crystal  case  functional  remark  result
bare Si(100), with buckled dimers (p(2×2))  N atom (bonded to H, N and C) of intact adsorbed benzotriazole, coverage 0.85 per nm²  r2SCAN ΔSCF on r2SCAN+rVV10 geometries  its lab check passed, but had no case like this; less sure, as electrons probably drifted into a level that the hole pulls down  nitrogen 1s ionisation energy referred to the adsorbate-free surface's vacuum level after calibration against a single measured line 406.91 eV
bare TiN(100) surface  surface N atom (bonded to 5 Ti, and to Hf of the adsorbate; level with the adsorbate-free surface's top heavy atom) beside the adsorbed product of the step HfCl3* → HfCl2* + Cl* (earlier: HfCl4 dissociates at its bond to Cl), coverage 0.86 per nm²  PBEsol ΔSCF on r2SCAN+rVV10 geometries  its lab check passed, but had no case like this; the product may have lower forms  N 1s binding energy (referenced to the Fermi level, calibrated to one measured line) 397.61 eV; N 1s BE shift from the substrate signal 0.18 eV
(0001) surface of β-Si3N4 with NH2 and NH coverages of 6.0 and 6.0 nm⁻²  surface N atom (bonded to 3 H and Si; donating an H bond to Cl, donating an H bond to N; level with the adsorbate-free surface's top heavy atom) beside intact adsorbed TaCl5, coverage 0.67 per nm²  PBEsol ΔSCF on r2SCAN+rVV10 geometries  its lab check passed, but had no case like this; a bond of the surface opens  nitrogen 1s ionisation energy referred to the adsorbate-free surface's vacuum level after calibration against a single measured line 404.27 eV; N 1s BE shift from the substrate signal 3.72 eV
bare GaN(10-10) surface  surface N atom (bonded to 3 Ga, and to Mo of the adsorbate; 0.1 Å above the adsorbate-free surface's top heavy atom) beside reacted MoO2Cl2 (split into ClMoO2 (on Ga and N) and Cl (on Ga)), coverage 1.01 per nm²  PBEsol ΔSCF on r2SCAN+rVV10 geometries  its lab check passed, but had no case like this; other products may be lower  nitrogen 1s ionisation energy referred to the adsorbate-free surface's vacuum level after calibration against a single measured line 402.67 eV; N 1s BE shift from the substrate signal 0.59 eV